Calculated properties

When the reaction Cu(hfac)(cod)* → Cu(hfac)* + cod* on Al-terminated θ-CuAl2(001) precovered with 3.8 CH3 per nm² (1.83 nm² cell, cod: 1,5-cyclooctadiene, hfac: hexafluoroacetylacetonate) is calculated with rev-vdW-DF2 (remark: the saddle has no imaginary mode on a rigid slab; the surface itself rearranges; the search may have missed a lower arrangement of the layer; further bonds break past the saddle), the Cu-C distance in the transition state (breaking bond) is 4.13 Å, the net Bader charge on the adsorbate in the transition state is -2.77 e and the zero-point correction to the forward barrier is -0.04 eV.